amorphous In-Ga-Zn oxide (In:Ga:Zn = 2:2:1), O atom (bonded to 1 In and 2 Ga; 2.70 Å from the defect) at interstitial H (charge -1; as H on metal; nearest metals In at 1.8 Å, Ga at 2.7 Å, In at 2.9 Å, Ga at 3.3 Å and Ga at 3.7 Å) / LAK on r²SCAN geometries (remark: such values missed their lab check; a learned potential made the glass; usually not the lowest form at this charge; includes a lasting rearrangement of the glass) / ¹⁷O quadrupole coupling constant (C_Q) 5.62 MHz
TiF4/Si2Cl6/H2 thermal ALD process for TiSi2 on Si-terminated C54 TiSi2(111), doses: 10 Pa for 2 s then 100 Pa for 10 s then 100 Pa for 10 s, with 5 s purges / a mean-field microkinetic model on optB88-vdW//rev-vdW-DF2 (worse than guessing on published processes) (remark: this model missed its lab check; some by-products' volatility is assumed; saturation is unsure, as dense layers rebuild the surface; no growth of TiSi2, with solid TiCl3 favoured; that may be false, as this functional puts deposition too far uphill; not yet steady) / net Si GPC at 100 °C 0.00 atoms/nm² / net Ti GPC at 100 °C 0.0052 atoms/nm²
SiHCl(ads) on Co(0001) / RPBE//rev-vdW-DF2 (remark: the same calculation in rev-vdW-DF2 missed its lab check; some starts fell apart, so it may be short-lived) / E_f [SiH4(g)/HCl(g)/H2(g) reference] -1.13 eV
gaseous CoH(CO), name: carbonylhydridocobalt / binary-encounter-Bethe (BEB) theory on Hartree-Fock orbitals with an ωB97M-V threshold (remark: not checked against measurements; Hartree-Fock's electronic state may differ from DFT's) / total electron ionization cross section at 70 eV 6.38 Å² / total electron ionization cross section at 100 eV 6.46 Å² / total electron ionization cross section at 200 eV 5.66 Å² / total electron ionization cross section at 500 eV 3.73 Å² / total electron ionization cross section at 1000 eV 2.39 Å²
reaction SiF(CH3)2(OSiH3) + H2O → SiF(OH)(CH3)2 + SiH3(OH) in aqueous solution, undissociated species, c = 1 mol/L, pure H2O as implicit solvent only / DLPNO-CCSD(T)/CBS//B3LYP-D4 plus ωB97M-V/SMD solvation (remark: checked against only a few measurements) / Gibbs free energy change for the reaction at 25 °C 7.5 kJ/mol
clean tungsten (110) surface, reaction Mo(NtBu)2(NMe2)2 → Mo(NtBu)2(NMe2)* + NMe2* (Mo(NtBu)2(NMe2)2 = bis(tert-butylimido)bis(dimethylamido)molybdenum) at a full inhibitor layer of ethanol (bound by EtOH → C2H5O* + ½ H2; 6.7 per nm²), less one molecule per cell,, at a gas pressure of 10 Pa, in a 1.48 nm² simulation cell / transition-state theory on r²SCAN+rVV10 (remark: not checked against measurements; its electronic state is in doubt; the reference layer relaxed to a lower form; with estimated vibrations) / activation energy of the reaction from the adsorbed state, from the local Arrhenius slope at 250 °C 2.76 eV / log10(A / s⁻¹) for the reaction from the adsorbed state at 250 °C 9.3 / log10 k_fwd (k_fwd in s⁻¹, adsorbed reactant) at 250 °C -17.3 / log₁₀ of the forward reaction rate per surface site (s⁻¹) at 250 °C, back reaction ignored -25.7
splitting of the Ge–H bond in Ge(GeH3)2F–H (a cluster mimicking Ge) by molecular water under aqueous conditions, 3 additional explicit water molecules, pure water, associative mechanism / LC-ωPBE-D3(BJ)/SMD//B3LYP-D4 (remark: this method missed its lab check; ωB97M-V's barriers for Ge and SiGe are far above those from measured etch rates) / Gibbs free energy barrier at 25 °C (largest rise from the reactants or any preceding minimum) 138.7 kJ/mol / log₁₀(k_TST/s⁻¹) per bond (pure H₂O, 25 °C) -11.5
Si-doped antipolar orthorhombic Pbca ZrO2 with 18.8% of the cation sites occupied by Si, cell and ions relaxed to zero stress, single Zr26Si6O64 SQS cell / r²SCAN+rVV10 / V per cation 33.22 Å^3
extra lead atom in fluorosilicate glass (SiOF) with F content of 7%, charge state +2, averaged over the lowest-energy site in each cell / DFT (r2SCAN) (remark: the glass is a bond-switching model) / Bader effective charge of Pb, positive for electron loss 1.61 e / N↑ − N↓ 0 μB
non-crystalline In–Ga–Zn oxide with [In]:[Ga]:[Zn] = 1:1:4, O atom (bonded to 2 In and 1 Ga; 3.30 Å from the defect) at an O vacancy (charge 0; the missing O was bonded to 1 In, 1 Ga and 1 Zn; nearest metals In at 1.9 Å, Zn at 2.0 Å, Ga at 2.0 Å, Zn at 3.2 Å and Zn at 3.3 Å) / LAK on r²SCAN geometries (remark: such values missed their lab check; a learned potential made the glass; it may ionize in a larger cell) / ¹⁷O quadrupole coupling constant (C_Q) 3.67 MHz
S migration along the Σ5 (210)[001] symmetric tilt grain boundary in fcc Ag / RPBE (remark: the same calculation in r2SCAN missed its lab check; may depend on the cell's width) / activation energy for migration of the S–vacancy pair on Ag sites along [001] 0.43 eV / activation energy for migration of the S–vacancy pair on Ag sites along [1-20] 0.52 eV / S interstitial(cy) migration barrier along [001] 0.43 eV
clean ruthenium (0001) surface, reaction RuCpEt(CO)2 → Ru(C5H5)Et(CO)* + CO* (RuCpEt(CO)2 = dicarbonyl(cyclopentadienyl)(ethyl)ruthenium) at a full inhibitor layer of acetylacetone (enol) (bound by Hacac → C5H7O2* + ½ H2; 2.5 per nm²), less one molecule per cell,, 1.57 nm² supercell / r²SCAN+rVV10 / reacting Ru-C distance at the transition state (shorter of two) 2.02 Å / longer of the two reacting Ru-C distances at the TS 2.31 Å / reacting Ru–Ru distance in the transition state 2.78 Å
Pt in place of one Si atom in the top plane of the Si-terminated tetragonal MoSi2(112) surface / rev-vdW-DF2 (remark: this method missed its lab check on pure metals) / E_f(Pt_Si) with respect to solid Pt and Si 0.51 eV / segregation energy E_seg with respect to the same type of site at a depth of 4.4 Å (negative if this site is favoured) -1.61 eV
O vacancy near an interface of the HfO2/SiO2/Si(110) stack, 2.5 Å into the amorphous SiO2 from interface 1, the upper (110) face of Si against SiO2, at a site bonded to 2 Si, Fermi level at the VBM of Si, against O2 molecules / hybrid DFT (HSE06) (remark: one site in one model; not converged with the cell's size; not checked against measurements) / E_form(q = +2) 4.95 eV / E_form(q = +1) 6.28 eV
the gas-phase reaction ZrCpBr3 → ZrCpBr2 + Br / a collision-limit estimate on ωB97M(2)//PBE0-D3(BJ) (remark: not checked against measurements) / log₁₀ of the upper-bound high-pressure-limit rate coefficient in s⁻¹ at 200 °C -25.3 / log₁₀ of the upper-bound high-pressure-limit rate coefficient in s⁻¹ at 300 °C -17.7 / log₁₀ of the upper-bound high-pressure-limit rate coefficient in s⁻¹ at 400 °C -12.4
amorphous Na2Si2O5, reaction Si-O + H2O → Si-OH + H-O of one molecule with one Si-O bond, at one 1.67 Å bond picked for a low product, with the attacked Si bonded to 4 O, and the leaving O to 2 Si and 1 Na at angles of 92° and 150° to the bond / r²SCAN+rVV10 (remark: a learned potential made the glass; other bonds change too) / change in zero-point energy on forming the prereaction complex from the gas-phase molecule and the empty glass 0.14 eV / zero-point contribution to the energy of reaction (referenced to the isolated molecule and pristine glass) 0.12 eV
one Ir atom on free-standing graphene with a six-atom hole (one ring) whose 6 rim atoms each carry one F / rev-vdW-DF2 on r²SCAN+rVV10 geometries (remark: the same calculation in r2SCAN+rVV10 missed its lab check; the highest hop lies on one face, not in the crossing) / ETS (through-sheet penetration, free atom = 0) -0.70 eV / ETS for penetration vs. adatom on the pristine sheet 0.81 eV
zinc-blende indium phosphide, point defect Ni_i, zero net charge / hybrid DFT (HSE06) (remark: rough, as an atom is too loosely held to be harmonic) / on-site force constant of Ni along the softest direction 1.7 eV/Å² / Ni self-force constant in the principal direction of intermediate stiffness 1.7 eV/Å² / on-site force constant of Ni along the stiffest direction 2.2 eV/Å²
amorphous Si4O5N2, one He atom, at one cell's bottleneck, in a ring of 7 Si, 3 N and 4 O atoms, centred 2.21 Å from the nearest atom of the undisturbed glass, closest contact He to O 2.33 Å / PBE0-D3(BJ) on r²SCAN+rVV10 geometries (remark: not checked against measurements; a learned potential made the glass) / gas permeation barrier, taken as the maximum insertion energy along the easiest path through the glass with respect to the free gas 0.20 eV / diffusion activation energy ED (maximum along the most favourable pathway through the glass, measured from the most stable site) 0.24 eV
Pd at the fcc Cu Σ13 (320)[001] symmetric tilt boundary, areal solute density 1/0.69 nm⁻² / RPBE (remark: only its sign in r2SCAN was checked against measurements) / free-surface minus interface segregation energy per solute atom (Rice-Wang, negative = embrittling), with the solute at its as-cleaved surface site 0.26 eV
α-cristobalite SiO2(101) with 4.9 single silanols per nm², etch step (*O)3SiCl + H2O(g) → (*O)2SiCl(OH) + *OH (H2O breaking the Si-O back bond), 1.63 nm² cell / r²SCAN+rVV10 / ZPE correction to Ea (adsorbed state → TS) -0.09 eV / zero-point correction to the barrier measured from the separated reactants 0.00 eV / zero-point energy correction to the adsorption energy prior to reaction 0.09 eV / ZPE(product) − ZPE(separated reactants) 0.10 eV
Fe/TiN(111) (Ti-terminated, clean), single adatom / transition-state theory on rev-vdW-DF2 (remark: the same calculation in r2SCAN+rVV10 missed its lab check on barriers; the program warned about an electronic state; functionals disagree on its spin; only a scale, as the barrier is under 3 kT) / hopping rate per path in the easiest direction at 400 °C 1.6e+11 s⁻¹
bare CoSi2(111), ending in a Si-Co-Si trilayer, N atom (bonded to 3 H, and to Si of the surface) of intact adsorbed NH3, coverage 0.91 per nm² / r²SCAN ΔSCF on r²SCAN+rVV10 geometries (remark: not checked against measurements) / ΔBE(N 1s) vs. N bonded to 3 H in gas-phase NH3, after adding the work function Φ of the adsorbate-free surface 1.05 eV / initial-state N 1s CLS vs N bonded to 3 H in NH3(g), after adding Φ of the adsorbate-free surface 4.38 eV / core-hole relaxation component of the nitrogen 1s binding energy shift relative to N bonded to 3 H in an isolated NH3 molecule, vacuum-aligned by adding the work function of the adsorbate-free slab -3.33 eV
amorphous Si3N4, reaction Si-N + NH3 → Si-NH2 + H-N of one molecule with one Si-N bond, at one 1.74 Å bond picked as typical, with the attacked Si bonded to 4 N, and the leaving N to 3 Si at angles of 118° and 124° to the bond, at the transition state / r²SCAN+rVV10 (remark: a learned potential made the glass; other bonds change too; the highest of 2 saddles; the attacked bond doesn't fully break; a higher saddle may lie on the way) / net charge on the attacked Si by Bader partitioning 3.05 e / Bader charge on the leaving N atom -2.11 e / Bader charge on the N atom of the molecule -1.60 e / AIM charge on the hydrogen atom being transferred 0.49 e
Ru(CH3NC(CH3)NCH2)(Me-amd)(CO)2 adsorbed on Ru/Si-terminated CsCl-type RuSi(110), Me-amd: N,N'-dimethylacetamidinate / RPBE//rev-vdW-DF2 (remark: the same calculation in rev-vdW-DF2 missed its lab check; some starts fell apart, so it may be short-lived) / formation energy referenced to solid Ru and gas-phase CH4, NH3, H2O and H2 15.98 eV
bare AlN(10-10), band of the Mo-Cl stretch of Cl bonded to Mo (mixed with the motion of the slab's own bonds; one mode per cell) at the reacting site after the step MoO2Cl2 → MoO2Cl* + Cl*, cell area 0.9 nm² / r²SCAN+rVV10 (remark: not checked against measurements; the product may have lower forms; less sure, as it couples to atoms that were held) / infrared intensity I⊥ (per cell, field perpendicular to the surface plane) 15 km/mol
aqueous conversion of [SiO(C2H3NO2)(OH)2]²⁻ (tetrahedral, singlet, ligand bound by 1 O on N) to [Si(C2H3NO2)(OH)4]²⁻ (trigonal bipyramidal, singlet, ligand bound by 1 O on N), balanced by liquid water; ligand, in any protonation state: acetohydroxamate / LC-ωPBE-D3(BJ)/SMD//B3LYP-D4 with no outer waters (remark: not checked against measurements) / standard-state Gibbs free energy change (25 °C) 8.6 kJ/mol
one Bi adatom on freestanding monolayer h-BN with a ring vacancy of six atoms whose 6 edge atoms each bear one H / rev-vdW-DF2 on r²SCAN+rVV10 geometries (remark: the same calculation in r2SCAN+rVV10 missed its lab check) / binding energy at the global-minimum site with respect to the free atom, positive if bound 0.21 eV / ETS (through-sheet penetration, free atom = 0) 1.52 eV / energy at the most stable site relative to an adatom on the pristine sheet -0.03 eV / ETS for penetration vs. adatom on the pristine sheet 1.70 eV
cleavage of the In–O bond by aqueous F⁻ in the In(OH)F(H2O)-OIn(OH)2(H2O) cluster model of In2O3, with 3 extra explicit water molecules and 1 M etchant, route where the new group first attaches to the metal / r²SCAN-D4/SMD//B3LYP-D4 (remark: this method missed its lab check; in ωB97M-V/SMD it lies below a neighboring minimum, so is no barrier from that side; includes the metal's uptake of water; the metal may hold too few waters; forms with a further bridge, which can be much lower, were left out) / Gibbs energy at 25 °C of the second transition state, where the indium–oxygen bond breaks, referenced to infinitely separated reactants -30.7 kJ/mol
amorphous Rh80Al20 (a-Rh80Al20), melted and then quenched / DFT (PBEsol) (remark: one sample is partly crystalline; a learned potential made the glass) / shortest Al–Al distance 2.73 Å / Al–Rh distance of closest approach 2.36 Å / shortest Rh–Rh distance 2.45 Å
gas-phase dissociation SiI(NMe2)⁺ → Si(NMe2)⁺ + I / ωB97M-V//ωB97X-D3(BJ) (remark: not checked against measurements) / E_diss at 0 K 0.95 eV
bare, unpassivated (0001) surface of the α polymorph of Al2O3, surface Al atom (bonded to 3 O; level with the surface's top heavy atom; one of 7 alike) / r²SCAN ΔSCF on r²SCAN+rVV10 geometries (remark: its calibration, in a metal, may not carry over) / Al 2p3/2 binding energy (referenced to the vacuum level, calibrated to one measured line) 79.04 eV